{"formula": "CrFe2GaC", "sg": "P4/mmm", "xc": "BEEF-vdW", "density of states within about 0.4 eV of the Fermi energy [states/eV per atom]": 0.922, "spin polarization ratio near the Fermi energy [%]": -33.72, "highest spin moment of any atom [Bohr magnetons]": 1.737}
{"formula": "Sc2FeAl4Si2", "sg": "I4/mmm", "case": "neutral Ar interstitial, 36-atom cell", "xc": "DFT-PBEsol", "remark": "doubtful: it relaxed to a cell whose proportions differ from the given one's by over 8%", "density of states within about 0.4 eV of the Fermi energy [states/eV per atom]": 0.425}
{"formula": "Nb6PdGa", "sg": "Pm-3", "case": "Si substituting for Ga, 1 in 4", "xc": "hybrid DFT (HSE06)", "density of states within about 0.4 eV of the Fermi energy [states/eV per atom]": 0.948}
{"formula": "MnSe", "sg": "P63/mmc", "case": "(11-20) surface, 3.8 Å film", "xc": "PBEsol+SOC", "remark": "not the ground state", "density of states within about 0.4 eV of the Fermi energy [states/eV per atom]": 0.917, "highest spin moment of any atom [Bohr magnetons]": 3.788, "maximum magnitude of the site-projected orbital moment [Bohr magnetons]": 0.032}
{"formula": "Ag2Cu", "sg": "P-3m1", "case": "neutral Ag-on-Cu antisite (12-fold site), 36-atom cell", "xc": "HSE12s", "density of states within about 0.4 eV of the Fermi energy [states/eV per atom]": 0.225}
{"formula": "Ag4 Al3 Sr2 Zn1", "sg": "P-4m2, no. 115", "xc": "HISS", "density of states within about 0.4 eV of the Fermi energy [states/eV per atom]": 0.399}
{"formula": "Co2 Ni1 W1", "sg": "I-4m2, no. 119", "case": "neutral Co on the W site, supercell size: 36 atoms", "xc": "DFT-PBEsol", "density of states within about 0.4 eV of the Fermi energy [states/eV per atom]": 1.053, "spin polarization ratio near the Fermi energy [%]": -35.02, "net spin magnetisation per cell [Bohr magnetons]": 15.78, "highest spin moment of any atom [Bohr magnetons]": 1.863}
{"formula": "Mo1 Pd1 Pt6", "sg": "P4/mmm, no. 123", "case": "Cu substitutional on Pt (next to 4 Pd and 8 Pt), site fraction 1/24", "xc": "DFT-PBEsol", "density of states within about 0.4 eV of the Fermi energy [states/eV per atom]": 0.983}
{"formula": "CoCuInSb", "sg": "Pmn21", "xc": "vdW-DF3-opt2", "density of states within about 0.4 eV of the Fermi energy [states/eV per atom]": 0.553}
{"formula": "Pd1 Rh2", "sg": "I4/mmm, no. 139", "xc": "DFT (r2SCAN)", "density of states within about 0.4 eV of the Fermi energy [states/eV per atom]": 1.579}
{"formula": "Al1 Ga3 Sb4", "sg": "I222, no. 23", "xc": "rMS-RPBEl", "density of states within about 0.4 eV of the Fermi energy [states/eV per atom]": 0.381}
{"formula": "Al6 Ba5", "sg": "P-6m2, no. 187", "case": "Ca substitutional on Ba (16-fold site), site fraction 1/15", "xc": "hybrid DFT (HSE06)", "density of states within about 0.4 eV of the Fermi energy [states/eV per atom]": 0.566}
{"formula": "2H-NbS2", "case": "Ce substitutional on Nb, 25% Ce doping", "xc": "mTASK", "density of states within about 0.4 eV of the Fermi energy [states/eV per atom]": 0.582}
{"formula": "Co1 Pt3", "sg": "Pm-3m, no. 221", "case": "Rh substitutional on Co, site fraction 1/8", "xc": "optB88-vdW", "density of states within about 0.4 eV of the Fermi energy [states/eV per atom]": 1.382, "spin polarization ratio near the Fermi energy [%]": -37.42, "highest spin moment of any atom [Bohr magnetons]": 1.950}
{"formula": "Ga1 Hf2 Pt9", "sg": "P4/mmm, no. 123", "case": "neutral missing Pt atom (site 1 of 4), supercell size: 24 atoms", "xc": "DFT (r2SCAN)", "density of states within about 0.4 eV of the Fermi energy [states/eV per atom]": 0.379}
{"formula": "Nb5 Te4", "sg": "I4/m, no. 87", "case": "Na substitutional on Nb (12-fold site), site fraction 1/15", "xc": "DFT-PBEsol", "density of states within about 0.4 eV of the Fermi energy [states/eV per atom]": 0.655}
{"formula": "Pd1 Te2", "sg": "P-3m1, no. 164", "xc": "vdW-DF3-opt1", "density of states within about 0.4 eV of the Fermi energy [states/eV per atom]": 0.501}
{"formula": "Au1 Mg4 Pd1 Pt2", "sg": "R-3m, no. 166", "case": "Ga substitutional on Pt, site fraction 1/8", "xc": "DFT (r2SCAN)", "density of states within about 0.4 eV of the Fermi energy [states/eV per atom]": 0.312}
{"formula": "Ir2 Nb1 Rh1", "sg": "P4/mmm, no. 123", "case": "Ta substitutional on Nb, 25% Ta doping", "xc": "DFT (r2SCAN)", "remark": "doubtful: the k-mesh, or the interpolation on it, may be too coarse", "density of states within about 0.4 eV of the Fermi energy [states/eV per atom]": 0.408}
{"formula": "Ga3NAsSb", "sg": "Cm", "case": "neutral Sb-on-Ga antisite (site 1 of 3), 36-atom cell", "xc": "DFT-PBEsol", "density of states within about 0.4 eV of the Fermi energy [states/eV per atom]": 0.194}
{"formula": "WC-type ZrSe", "xc": "GFN1-xTB (tight binding)", "density of states within about 0.4 eV of the Fermi energy [states/eV per atom]": 2.895}
{"formula": "Ag2 Al3 Cu2", "sg": "R3m, no. 160", "xc": "r2SCAN+rVV10", "density of states within about 0.4 eV of the Fermi energy [states/eV per atom]": 0.258}
{"formula": "Co2 Mn3 O8", "sg": "C2/m, no. 12", "xc": "DFT-PBEsol", "remark": "doubtful: the moment doesn't fit the electron count, so bands are partly filled on this k-mesh", "density of states within about 0.4 eV of the Fermi energy [states/eV per atom]": 0.485, "spin polarization ratio near the Fermi energy [%]": 56.05, "highest spin moment of any atom [Bohr magnetons]": 2.442}
{"formula": "Al1 Co2 Si2", "sg": "P-3m1, no. 164", "case": "Nb substitutional on Co, site fraction 1/12", "xc": "DFT-PBEsol", "density of states within about 0.4 eV of the Fermi energy [states/eV per atom]": 0.318}